Calculated properties

second transition state in the aqueous cleavage of the Sc-N bond of ScF2(H2O)-NHSc(OH)2(H2O) (a cluster model of ScN) by H2O2 (keeping its O-O bond), 3 further explicit waters, etchant at 1 mol/L, a path on which the metal first binds the new group; at this point: Sc-N breaks and H transfer
functional: B3LYP-D4/C-PCM
Sc-N distance (bond to the leaving group): 2.836 Å
magnitude of the imaginary frequency: 250 cm-1

TS2 structure on the Sc–N cleavage pathway of Sc(OH)F(H2O)-NHSc(OH)2(H2O) (a molecular model of ScN) reacting with HF in water, 3 further explicit waters, etchant at 1 mol/L, a path on which the metal first binds the new group; at this point: Sc-N breaks and H transfer
functional: B3LYP-D4/C-PCM
Sc-N distance (bond to the leaving group): 2.836 Å
magnitude of the imaginary frequency: 154 cm-1

the gas-phase protolysis Sc(Me-amd)Cp2 + N2H4 → Sc(Me-amd)(NH2NH)Cp + CpH, Me-amd: N,N'-dimethylacetamidinate
functional: ωB97X-D3(BJ)
Sc-N distance (new bond in the first product): 2.00 Å
Sc-N Mayer bond order (new bond in the first product): 1.15
Hirshfeld charge on the Sc in the first product: 0.46 e
H-C distance (new bond in the second product): 1.11 Å
H-C Mayer bond order (new bond in the second product): 0.92